First-principles data

With r²SCAN+rVV10, we obtain for the etch step H(g) → H (on the site's neighbour Si), with the surface's Si-Si parted (the first reaction of H• near the Si-Si back bond of (*Si)2(*SiH)SiH; biaxially strained by +2%) on Si(100)(2×1) with two H atoms per dimer (one on each Si) (lateral cell size: 1.23 nm²) a ZPE(product) − ZPE(separated reactants) of 0.19 eV.